DFT results

We ran DFT (r2SCAN) on Bi4O7 (P-1) and found that its density is 9.14 g/cm³, its energy above competing phases is -14 meV/atom and its cohesive energy is 3.80 eV/atom.
When Ti₃NiBi₂Pb₂O₁₂ (P1) is calculated with r2SCAN+U+rVV10, the density is 8.12 g/cm³ and the energy above competing phases is 22 meV/atom.
When Zr16Mo4C19O (R3m) (no spin) is calculated with DFT (r2SCAN), the density is 6.94 g/cm³, the cohesive energy is 7.42 eV/atom and the states at Fermi level is 0.224 per eV per atom.
We ran DFT (r2SCAN) on In₄₈Li₁₆Na₈N (C2/m) (spin-restricted) and found that its density is 5.54 g/cm³, its cohesive energy is 2.35 eV/atom and its states at Fermi level is 0.29 per eV per atom.